First-principles data

Crystal & Case & Functional & Remark & Result \\
\hline
cleavage of the Si–N bond of the silicon nitride cluster model Si(NH$_2$)$_3$-NH$_2$ by H$_2$SO$_4$ in aqueous solution & associative alternative to the most favorable pathway found, 1 M etchant as a preformed complex, 3 added explicit waters & r2SCAN-D4/SMD//B3LYP-D4 & this method missed its lab check; ωB97M-V's Si-N barriers are far below those from measured etch rates & Gibbs energy barrier at 25 °C (largest rise from the reactants or any minimum reached first) 38.5 kJ/mol \\
Si-Si bond breaking by HO$_2$⁻ in water via the O-O-preserving pathway for silicon modeled as a Si(SiH$_3$)F$_2$-SiH$_3$ cluster & 3 additional explicit water molecules, 1 M etchant, associative mechanism & ωB97M-V/SMD//B3LYP-D4 & this method missed its lab check; rough, as its top isn't a saddle & Gibbs energy barrier at 25 °C (largest rise from the reactants or any minimum reached first, even off the path) 69.4 kJ/mol; log10 of the Eyring rate per bond in s⁻¹ (25 °C, 1 mol/L of etchant) 0.6; log10 of the second-order Eyring rate constant per bond in L mol⁻¹ s⁻¹ (25 °C, dilute limit) 9.6 \\
reaction Si(OH)$_3$-OHf(OH)$_3$ + HF$_2$⁻ (aqueous Si–O cleavage, Hf silicate cluster model) & 3 additional explicit water molecules, 1 M etchant, associative mechanism & ωB97M-V/SMD//B3LYP-D4 & this method missed its lab check; the metal has fewer neighbors than in many solids, so may react far more easily than its film; the metal may hold too few waters; forms with a further bridge, which can be much lower, were left out & Gibbs energy barrier at 25 °C (largest rise from the reactants or any minimum reached first) 51.5 kJ/mol; log10 of the Eyring rate per bond in s⁻¹ (25 °C, 1 mol/L of etchant) 3.8 \\
Ge-Ge bond oxidation by ClO⁻ in water (Ge cluster model Ge(GeH$_3$)(OH)$_2$-GeH$_3$) & stepwise oxidation mechanism, 3 additional explicit waters, etchant concentration 1 mol/L & ωB97M-V/SMD//B3LYP-D4 & this method missed its lab check; ωB97M-V's barriers for Ge and SiGe are far above those from measured etch rates & Gibbs energy barrier at 25 °C (largest rise from the reactants or any minimum reached first) 85.4 kJ/mol; log10 of the Eyring rate per bond in s⁻¹ (25 °C, 1 mol/L of etchant) -2.2; log10 of the second-order Eyring rate constant per bond in L mol⁻¹ s⁻¹ (25 °C, dilute limit) -2.2 \\
the aqueous cleavage of the Ge-O bond of GeH2(GeH3)-OH (a cluster model of germanium) by HCl & 3 further explicit waters, etchant at 1 mol/L, its parts already together, associative path & ωB97M-V/C-PCM//B3LYP-D4 & this method missed its lab check & Gibbs energy barrier at 25 °C (largest rise from the reactants or any minimum reached first) 25.0 kJ/mol; log10 of the Eyring rate per bond in s⁻¹ (25 °C, 1 mol/L of preassociated etchant) 8.4 \\
HF$_2$⁻-induced Si–O bond scission in Si(CH$_3$)(OH)$_2$–OH (low-k OSG cluster model) in aqueous solution & 3 additional explicit H₂O, etchant at 1 mol L⁻¹, alternative pathway (associative) rather than the lowest found & DLPNO-CCSD(T)/CBS//B3LYP-D4 plus ωB97M-V/SMD solvation & this method missed its lab check & Gibbs energy barrier at 25 °C (largest rise from the reactants or any minimum reached first) 67.9 kJ/mol \\
aqueous cleavage of the Si-O bond of SiF-O at a corner of the cage Si4O6, whose other corners bear H (a cluster model of SiO2) by HF & 3 additional explicit H₂O, etchant at 1 mol L⁻¹, alternative pathway (associative) rather than the lowest found & PBE0-D3(BJ)/SMD//B3LYP-D4 & this method missed its lab check; rough, as a constrained structure stands in for a saddle & Gibbs energy barrier at 25 °C (largest rise from the reactants or any minimum reached first) 44.9 kJ/mol \\
aqueous cleavage of the Si-O bond of Si(OH)2-O in the ring Si(OH)2O(SiH2O) (a cluster model of strained SiO2) by water & in pure water, 3 extra waters treated explicitly, associative pathway other than the most favorable one found & LC-ωPBE-D3(BJ)/SMD//B3LYP-D4 & this method missed its lab check & Gibbs energy barrier at 25 °C (largest rise from the reactants or any minimum reached first) 31.4 kJ/mol \\
aqueous cleavage of the P-O bond of [PH(O)2-OCH2CH3]⁻ by OH⁻ & 3 additional explicit water molecules, 1 M etchant, associative mechanism & ωB97M-V/SMD//B3LYP-D4 & this method missed its lab check; continuum solvation is poor at so high a charge & Gibbs energy barrier at 25 °C (largest rise from the reactants or any minimum reached first) 117.1 kJ/mol; log10 of the Eyring rate per bond in s⁻¹ (25 °C, 1 mol/L of etchant) -7.7; log10 of the second-order Eyring rate constant per bond in L mol⁻¹ s⁻¹ (25 °C, dilute limit) -7.7 \\
splitting of the silicon model compound Si(OH)$_3$-SiH$_3$ at the Si-Si bond by the F⁻ anion in water & 1 further explicit water, etchant at 1 mol/L, associative path & LC-ωPBE-D3(BJ)/SMD//B3LYP-D4 & this method missed its lab check; with so few waters the separated reactants lie too high, so the etchant seems too reactive & Gibbs energy barrier at 25 °C (largest rise from the reactants or any minimum reached first) 31.5 kJ/mol; log10 of the Eyring rate per bond in s⁻¹ (25 °C, 1 mol/L of etchant) 7.3 \\
Si–C bond cleavage in the SiC or SiCO cluster model Si(OH)$_3$-CH$_2$SiH$_3$ by HF in aqueous solution & 2 additional explicit water molecules, 1 M etchant, dissociative pathway & ωB97M-V/C-PCM//B3LYP-D4 & this method missed its lab check & Gibbs energy barrier at 25 °C (largest rise from the reactants or any minimum reached first) 164.3 kJ/mol; log10 of the Eyring rate per bond in s⁻¹ (25 °C, 1 mol/L of etchant) -16.0 \\
aqueous cleavage of the In-N bond of [In(OH)3-NH2]⁻ (a cluster model of InN in an alkali) by HF with H3O⁺ & pathway with the new ligand coordinating to the metal first, 3 additional explicit waters, preformed etchant complex at 1 mol/L & ωB97M-V/C-PCM//B3LYP-D4 & this method missed its lab check; the metal has fewer neighbors than in many solids, so may react far more easily than its film; the metal may hold too few waters; ωB97M-V's barriers on metals are below measured ones & Gibbs energy barrier at 25 °C (largest rise from the reactants or any minimum reached first) 49.6 kJ/mol; log10 of the Eyring rate per bond in s⁻¹ (25 °C, 1 mol/L of preassociated etchant) 4.1 \\